Simulation summary

Calculations on the 119Sn Mössbauer spectrum of tetragonal K2RaSnTe4 (I-42m, tetragonal) with r2SCAN+rVV10 yield a tin isomer shift referenced to SnO2 or CaSnO3 of 1.78 mm/s, a ΔEQ(Sn) of -0.05 mm/s, a zz component of the Sn electric-field-gradient tensor in its principal axis system of 0.60 ×10²¹ V/m² and a tin electric field gradient (EFG) asymmetry parameter of 0.00.

With r2SCAN, we obtain for the 119Sn Mössbauer spectrum of cubic Ti4Ir7Sn6 (Im-3m, cubic) a tin isomer shift referenced to SnO2 or CaSnO3 of 1.39 mm/s, a ΔEQ(Sn) of 0.19 mm/s, a zz component of the Sn electric-field-gradient tensor in its principal axis system of -2.27 ×10²¹ V/m² and a tin electric field gradient (EFG) asymmetry parameter of 0.32.

Calculations on the 119Sn Mössbauer spectrum of tetragonal SrGa4Sn4 (P4_2/nmc, tetragonal) with r2SCAN yield a tin isomer shift referenced to SnO2 or CaSnO3 of 2.64 mm/s, a ΔEQ(Sn) of 0.59 mm/s, a zz component of the Sn electric-field-gradient tensor in its principal axis system of -6.84 ×10²¹ V/m² and a tin electric field gradient (EFG) asymmetry parameter of 0.50.

Calculations on the 119Sn Mössbauer spectrum of rhombohedral Rb3Sc3SnSe8 (R-3m, rhombohedral) with r2SCAN+rVV10 yield a tin isomer shift referenced to SnO2 or CaSnO3 of 1.38 mm/s, a ΔEQ(Sn) of 0.14 mm/s, a zz component of the Sn electric-field-gradient tensor in its principal axis system of -1.64 ×10²¹ V/m² and a tin electric field gradient (EFG) asymmetry parameter of 0.00.

With r2SCAN, we obtain for the 119Sn Mössbauer spectrum of orthorhombic RhGa2Sn (Cmcm, orthorhombic) a tin isomer shift referenced to SnO2 or CaSnO3 of 2.23 mm/s, a ΔEQ(Sn) of -2.34 mm/s, a zz component of the Sn electric-field-gradient tensor in its principal axis system of 26.1 ×10²¹ V/m² and a tin electric field gradient (EFG) asymmetry parameter of 0.72.

Calculations on the 119Sn Mössbauer spectrum of cubic Pd2PtSn (F-43m, cubic) with r2SCAN yield a tin isomer shift referenced to SnO2 or CaSnO3 of 1.35 mm/s and a ΔEQ(Sn) of 0.00 mm/s.

Calculations on the 119Sn Mössbauer spectrum of orthorhombic Nb12SnSb3 (Pmmm, orthorhombic) with r2SCAN yield a tin isomer shift referenced to SnO2 or CaSnO3 of 1.38 mm/s, a ΔEQ(Sn) of -0.06 mm/s, a zz component of the Sn electric-field-gradient tensor in its principal axis system of 0.68 ×10²¹ V/m² and a tin electric field gradient (EFG) asymmetry parameter of 0.51.

Calculations on the 119Sn Mössbauer spectrum of orthorhombic Sc2AlSn2 (Immm, orthorhombic) with r2SCAN yield a tin isomer shift referenced to SnO2 or CaSnO3 of 1.87 mm/s, a ΔEQ(Sn) of -1.43 mm/s, a zz component of the Sn electric-field-gradient tensor in its principal axis system of 15.3 ×10²¹ V/m² and a tin electric field gradient (EFG) asymmetry parameter of 0.89.